crystal  system  method  remark  result
hydroxylated α-cristobalite SiO2(101) with 4.9 single silanols per nm²  reaction O-AlEt2* + O3 → O-AlEt(CH2CH2-OOOH)* (oxidant's insertion; following O-H* + AlEt3 → O-AlEt2* + C2H6; the grafted Al is bonded to one O and one OH of the surface), 1.63 nm² surface cell  transition-state theory on ωB97M-V//r2SCAN+rVV10  not checked against measurements; a higher saddle may lie on the way; a lower path may exist; a spin crossing wasn't calculated; one determinant describes ozone poorly  log10 of the rate of crossing the barrier in s⁻¹ (from the gas at 1 Torr, per free site, 400 °C) 3.8
H/Ge(111) at a coverage of one H on every top-layer Ge atom  etch step (*Ge)GeF3 + HCl(g) → *GeH + GeClF3(g) (HCl breaking the last Ge-Ge back bond; once the site has reacted with 2 HF), 1.25 nm² surface cell  transition-state theory on RPBE//r2SCAN+rVV10  r2SCAN+rVV10 missed its lab check on barriers  log10 of the rate of crossing the barrier in s⁻¹ (from the gas at 1 Torr, per free site, 25 °C) -20.6; log10 of the rate of crossing the barrier in s⁻¹ (from the gas at 1 Torr, per free site, 250 °C) -10.4; log10 of the rate of crossing the barrier in s⁻¹ (from the gas at 1 Torr, per free site, 600 °C) -4.8
clean 2×2 adatom–rest-atom reconstructed Si(111)  etch step NF3(g) → F (on 1 Si) + NF2 (on 1 Si) (NF3 breaking its N-F bond), 1.54 nm² surface cell  transition-state theory on HSE06-D3(BJ)//r2SCAN+rVV10  not checked against measurements  log10 of the rate of crossing the barrier in s⁻¹ (from the gas at 1 Torr, per free site, 25 °C) -4.4; log10 of the rate of crossing the barrier in s⁻¹ (from the gas at 1 Torr, per free site, 250 °C) -1.4; log10 of the rate of crossing the barrier in s⁻¹ (from the gas at 1 Torr, per free site, 600 °C) 0.4; log10 of the rate constant of crossing the barrier in s⁻¹ (from the adsorbed state, 25 °C) 3.4; log10 of the rate constant of crossing the barrier in s⁻¹ (from the adsorbed state, 250 °C) 7.1